Calculated properties

CoHfS₃ [R3̄m, #166] by r2SCAN+rVV10 => crystallographic density D_x 5.44 g/cm^3, energy above the lowest-energy combination of other phases 51 meV atom⁻¹, atomisation energy per atom 5.41 eV/atom
Sr₂Ge [Fm3̄m, #225] by DFT (r2SCAN) => crystallographic density D_x 3.68 g/cm^3, energy above the lowest-energy combination of other phases 7 meV atom⁻¹, atomisation energy per atom 3.13 eV/atom
FeRhSb (331) surface [F4̄3m, #216] by DFT (r2SCAN) => surface energy per unit area 1.19 J/m2
NbCo₂ [P4/mmm, #123] by r2SCAN+rVV10 (remark: the magnetic order is undecided) => magnetic moment per atom 0.96 μB/atom